{"compound": "Zr2Co3Cu", "space_group": "P63/mmc", "method": "DFT-r2SCAN", "Bader volume averaged over Zr sites [Å^3]": 14.2, "Bader volume averaged over Co sites [Å^3]": 14.3, "Bader volume averaged over Cu sites [Å^3]": 14.4}
{"compound": "NaLiMgO2", "space_group": "P3m1", "method": "DFT-r2SCAN", "Bader volume averaged over Na sites [Å^3]": 8.2, "Bader volume averaged over Li sites [Å^3]": 2.9, "Bader volume averaged over Mg sites [Å^3]": 5.1, "Bader volume averaged over O sites [Å^3]": 19.0}